Within HSE06, SrPdCuZn (R3m) (at the lattice parameters of SrNiCuZn) is found to have a computed E_gap of 0.00 eV.
Within HSE06, KTlBr₂ (R-3m) (at the lattice parameters of KTlI₂) is found to have a computed E_gap of 4.27 eV.
Within SOGGA11-X, Sb2O3 (P63mc) is found to have a computed E_gap of 3.23 eV. When Sb2O3 (phase not stated) is measured, the band gap is 4.2 eV.
LuSiO (R-3m) (+1.12% shear deformation between [11-20] and [1-100]) was studied in HSE06, where its computed E_gap equals 1.24 eV.